Calculated properties

Ru3GaGe2 [P63/mmc]
functional: SCAN+rVV10
remark: doubtful: it includes the strain energy of another functional's geometry
energy relative to the P6/mmm order with 60% unlike pairs: 106.9 meV/atom

Pd₃InSn₂ [P6/mmm, #191], ordered, space group P6/mmm, 30% unlike pairs
functional: DFT (PBEsol)
remark: doubtful
energy relative to the P6/mmm order with 60% unlike pairs: 21.47 meV/atom